First-principles data

[DFT-PBEsol] Cs₂Ca₂H₂Cl₃F (Fmmm) (remark: doubtful: the cell and its end members may not have kept one structure): energy relative to the composition-weighted average of CsCaHF₂ and CsCaHCl₂ in their P4/mmm forms = 22.45 meV/atom
[DFT-r2SCAN] CsCaHClF (Pmmm) (remark: doubtful: the cell and its end members may not have kept one structure): energy relative to the composition-weighted average of CsCaHF₂ and CsCaHCl₂ in their P4/mmm forms = 54.02 meV/atom